Calculated properties

## Si, Fe interstitial next to substitutional Ge (Fe_i–Ge_Si), charge +1, spin 3/2, about Cs symmetry, nucleus: Si with 4 Si at 2.36 to 2.43 Å and 1 Fe at 2.68 Å, 2.68 Å from the atom with the most spin
HSE06 results
remark: the isotropic part lacks core polarization
Si-29 contact hyperfine constant: -5.71 MHz
²⁹Si dipolar hyperfine coupling T (A∥ = a_iso + 2T): -1.27 MHz